| compound | symmetry | case | functional | E_m(V_Li) along the lowest-barrier path [eV] |
|---|---|---|---|---|
| LiV(PO4)F | P-1 | ion: Li, by: vacancy, directions: 1 | r2SCAN+U (on a learned potential's structures, which DFT didn't relax again where its forces were small, with any size correction from that potential's own relaxations) | 0.43 |